Calculated properties

Crystal & Symmetry & System & Theory & Remark & Result \\
\hline
triclinic CaGe$_{2}$O$_{5}$ & - & - & r2SCAN & - & formation enthalpy -2.32 eV atom⁻¹ \\
Fe6AlAsN2 & I-42m & - & PBE & - & a 5.198 Å; c-axis lattice parameter 7.772 Å \\
zinc-blende SnC(1 1 0) slab & - & H-capped slab of thickness 3.6 Å & PBE & - & surface energy referenced to the bulk and molecular H$_{2}$ -0.257 J m-2 \\
ordered FeS$_{0.5}$Se$_{0.5}$ & P4mm & nanosheet, 3-layer-thick film & LDA & doubtful & work function Φ 5.05 eV \\
ordered LiZnSb$_{0.5}$P$_{0.5}$ & P-4m2 & - & PBEsol & - & cell volume per atom 18.0 Å³/atom \\
Co$_{7}$Al$_{9}$ & Pm-3m & neutral point defect Al$_{Co}$ (site 2 of 3), 32 atoms/cell & LDA & - & D(E) averaged from about 0.4 eV below to about 0.4 eV above E$_{F}$ 0.514 states/eV per atom; spin polarisation in the vicinity of the Fermi level 5.32 %; M$_{tot}$ per cell 3.355 μB; largest local magnetic moment (spin contribution) 0.405 μB \\
Co2PtNi3Si6 & Pm & neutral Ni vacancy (site 2 of 3), 24-atom cell, from the pure elements & BLYP & doubtful: it includes the strain energy of another functional's geometry & E$_{f}$ 1.06 eV \\
ordered In$_{0.5}$Ga$_{0.5}$As$_{0.5}$Sb$_{0.5}$ & R3m & - & PW91 & - & calculated band gap E$_{g}$ 0.00 eV \\
Nb$_{2}$C & Pnma & neutral point defect B$_{i}$, 24 atoms/cell & PBE & - & D(E) averaged from about 0.4 eV below to about 0.4 eV above E$_{F}$ 0.415 states/eV per atom \\
ordered Hf$_{0.75}$Ti$_{0.25}$S$_{2}$ & P2/m & nanosheet, 2-layer-thick film & PBE+D3(BJ) & - & ionization potential (IP) 6.17 eV \\
δ′-NbN & P63/mmc & - & revPBE & - & D(E) averaged from about 0.2 eV below to about 0.2 eV above E$_{F}$ 0.202 states/eV per atom; ⟨v$_{F}$⟩ 4.583 10⁵ m/s \\
In$_{2}$AlSb$_{3}$(11-20) slab & P3m1 & d$_{slab}$ = 4.5 Å & HSEsol & - & ionization potential (IP) 5.35 eV \\
TiWC(11-20) slab & P3m1 & d$_{slab}$ = 7.5 Å & LDA & doubtful: it includes the strain energy of another functional's geometry & E$_{surf}$ 3.69 J m-2 \\
zinc-blende Sn$_{0.5}$Ge$_{0.5}$(1 1 0) slab & - & H-capped slab of thickness 4.4 Å & PBE & - & surface energy referenced to the bulk and molecular H$_{2}$ 0.397 J m-2 \\
Ru$_{3}$Ag(1 1 0) slab & P4/mmm & d$_{slab}$ = 7.6 Å & PBEsol & - & nearest-neighbor distance averaged over all atoms 2.578 Å; slab thickness between the outermost nuclei 6.021 Å; shortest interatomic distance d$_{min}$ 2.494 Å \\
anatase HfO$_{2}$ & - & neutral point defect V$_{Hf}$, 30-atom supercell, Hf-rich conditions & r2SCAN & - & E$_{f}$ 18.94 eV \\